Simulation summary

Task: estimate the G0W0 with spin-orbit coupling result for Hf(TeO3)2 (R-3).
Answer: calculated band gap 5.5 eV